Q: What does r2SCAN+rVV10 give for monoclinic P21/c Hf₀.₅Zr₀.₅O₂ with 6.25% cation-site K doping and 4.69% of O sites vacant for charge compensation (no applied stress, one SQS realization with cell contents Hf₁₅Zr₁₅K₂O₆₁)?
A: The mean Bader charge of K is 0.82 e, the mean Bader charge of Hf is 2.71 e, the mean Bader charge of Zr is 2.67 e and the mean Bader charge of O is -1.35 e.